Calculated properties

Sn₂ZnNiU₂ (space group P6̄m2, No. 187) was studied in GGA-PBEsol, where its volume equals 19.2 Å³ per atom.